Crystal; Case; Method; Remark; Energy of the transition state less that on the clean surface, both relative to the gas [eV]
the reaction CH3CH(CH3)OH* → CH3CH(CH3)O* + H* on Ru(0001) precovered with 1.9 (Cp) per nm²; 1.59 nm² cell; optB88-vdW//rev-vdW-DF2; "the same calculation in rev-vdW-DF2 missed its lab check on clean surfaces' barriers; the clean surface's cell may differ in width"; 0.01